Q: What does a calculation of effective masses (r2SCAN on HSE06's structure, without spin-orbit coupling) give for Ag3AsO4 (No. 218)?
A: The mean hole effective mass m_h* is 1.90 m₀, the conduction-band density of states effective mass is 0.28 m₀, the smallest principal value of the conduction-band effective mass tensor is 0.29 m₀, the electron effective mass in the heaviest direction is 0.29 m₀, the CB to CB+1 separation ΔE at the CBM k-point is 4.39 eV and the hole density-of-states effective mass is 4.08 m₀.

Q: What does a calculation of effective masses (r2SCAN on HSE06's structure, without spin-orbit coupling) give for TlAlO2 (No. 155)?
A: The mean hole effective mass m_h* is 1.41 m₀, the conduction-band density of states effective mass is 2.96 m₀, the smallest principal value of the conduction-band effective mass tensor is 0.44 m₀, the electron effective mass in the heaviest direction is 3.85 m₀, the CB to CB+1 separation ΔE at the CBM k-point is 1.59 eV and the hole density-of-states effective mass is 1.60 m₀.

Q: What does r2SCAN, averaged at 300 K give for TlOCl (Pmmn)?
A: The mean hole effective mass m_h* is 2.08 m₀.

Q: What does r2SCAN+rVV10, averaged at 300 K give for InGaS3 (P3m1)?
A: The mean hole effective mass m_h* is 1.93 m₀.

Task: estimate the r2SCAN+D4, averaged at 300 K result for PtI2 (Pnnm).
Answer: mean hole effective mass m_h* 1.38 m₀

Q: What does r2SCAN, averaged at 300 K give for TlBa2VO6 (No. 225)?
A: The mean hole effective mass m_h* is 1.15 m₀.

Q: What does a calculation of effective masses (r2SCAN on HSE06's structure, without spin-orbit coupling) give for TeO2 (P21/c)?
A: The mean hole effective mass m_h* is 1.205 m₀, the conduction-band density of states effective mass is 0.865 m₀, the smallest principal value of the conduction-band effective mass tensor is 0.40 m₀, the electron effective mass in the heaviest direction is 1.848 m₀, the CB to CB+1 separation ΔE at the CBM k-point is 0.70 eV and the hole density-of-states effective mass is 1.295 m₀.

Task: estimate the r2SCAN+rVV10, averaged at 300 K result for Ca3MgSi2 (Pmn21).
Answer: mean hole effective mass m_h* 0.45 m₀